With LDA, we obtain for Cr substituting for Ti in AlB2-type TiB2 (space group P6/mmm) (25% Cr) a density of states within about 0.4 eV of the Fermi level of 0.322 states/eV per atom, a spin polarisation near the Fermi level of 8.14 %, a net spin moment of the cell of 0.821 μB and a largest spin moment on one atom of 0.745 μB.
With r2SCAN, we obtain for La2Ni4Sb2CN (space group C2/m) a transverse speed of sound in a polycrystal of 2.500 km/s and an elastic Debye temperature of 326.5 K.
Calculations on the KCO<sub>2</sub>H(100) surface (space group Cmcm) (film thickness 11.7 Å) with HSE06 yield a distance between the film's outermost nuclei of 10.89 Å and a shortest distance between two atoms of 1.107 Å.
Calculations on the (101) surface of La2Sc4Ge3O2 (space group I4/mmm) (12.6 Å film) with LDA (remark: doubtful: it includes the strain energy of another functional's geometry) yield a surface energy of 1.40 J/m².
Calculations on I substituting for S (site 3 of 8) in NbSn3S8 (space group P3m1) (1 in 24) with PET-MAD-S 1.6 (machine-learned potential) (remark: doubtful: it includes the strain energy of another functional's geometry) yield a substitution energy of 0.44 eV.
Calculations on MgSc<sub>5</sub>SnZr (space group Amm2) with AM05 (remark: doubtful: it includes the strain energy of another functional's geometry) yield an energy of mixing from MgZr6Sn and MgSc6Sn in the P-6m2 structure of 15.46 meV/atom.
With vdW-DF, we obtain for N<sub>5</sub>TiZr<sub>4</sub> (space group R-3m) (remark: doubtful: it includes the strain energy of another functional's geometry) an energy of formation of -1.92 eV per atom.
With r2SCAN, we obtain for BiCsKLaSe<sub>4</sub> (space group P2/m) a density of 5.108 g/cm³, a mean distance to the nearest neighbour of 3.132 Å, a lattice constant a of 7.631 Å, a lattice constant b of 4.399 Å, a lattice constant c of 8.487 Å and a β of the conventional cell of 107.5 °.